Calculated properties

Sc3NiSi3 [C2/m] / r2SCAN with the coupling to phonons / Sommerfeld constant from r2SCAN with any spin-orbit coupling correction included: 9.96 mJ/(mol K²)
ordered ZnSe₀.₂S₀.₈ [I4̄m2], temperature: 300, mass of: Se, mass: 32.1 / Boltzmann equation in r2SCAN, with Se's mass set to 32.1 / orientation-averaged phonon thermal conductivity at 300 K from the Boltzmann transport equation using r²SCAN and a modified mass for one element: 27.75 W/m-K / phonon thermal conductivity κ_ph in the highest-κ direction at 300 K, from the Boltzmann equation with r2SCAN and a modified mass for one element: 29.49 W/m-K / r2SCAN BTE phonon thermal conductivity κ_ph in the direction of poorest heat conduction at 300 K, with one element assigned a different mass: 24.29 W/m-K / ratio of maximum to minimum directional lattice thermal conductivity at 300 K from the Boltzmann transport equation with r2SCAN and an altered atomic mass for one element: 1.21 / orientationally averaged lattice thermal conductivity κ_l at 300 K with monoisotopic elements and mass substitution on one species (Peierls–Boltzmann equation, r2SCAN): 30.25 W/m-K / mean relative phonon linewidth at 300 K (BTE, r2SCAN, one element's mass changed): 1.78 %